Computed values

Q: What does PBEsol give for Mn23B6 (space group Fm-3m) (at 1.5 GPa) (remark: doubtful)?
A: The elastic constant C44 is 158.5 GPa, the largest spin moment on one atom is 2.171 μB, the Poisson's ratio (Hill average) is 0.286, the longitudinal speed of sound in a polycrystal is 7.603 km/s, the transverse speed of sound in a polycrystal is 4.164 km/s and the elastic Debye temperature is 652.9 K.

Task: estimate the PET-MAD-S 1.6 (machine-learned potential) result for Pb4SnS3Se2 (space group I4/mmm).
Answer: elastic constant C44 14.31 GPa, Poisson's ratio (Hill average) 0.290, longitudinal speed of sound in a polycrystal 3.430 km/s, transverse speed of sound in a polycrystal 1.864 km/s and elastic Debye temperature 205.0 K